{"formula": "HfSnS4", "sg": "Imma", "xc": "PW91", "directional harmonic mean hole mass ⟨1/mh*⟩⁻¹ [m_e]": 0.704}
{"formula": "MoSSe", "sg": "Pm, monoclinic", "xc": "DFT (LDA)", "directional harmonic mean hole mass ⟨1/mh*⟩⁻¹ [m_e]": 0.814}
{"formula": "Ga9In2N12Y", "sg": "P1, triclinic", "xc": "DFT-PBE", "remark": "doubtful", "directional harmonic mean hole mass ⟨1/mh*⟩⁻¹ [m_e]": 0.511}
{"formula": "InGaS2", "sg": "P63mc", "case": "sheet, 1 layer", "xc": "r²SCAN+D3(BJ)", "directional harmonic mean hole mass ⟨1/mh*⟩⁻¹ [m_e]": 3.453}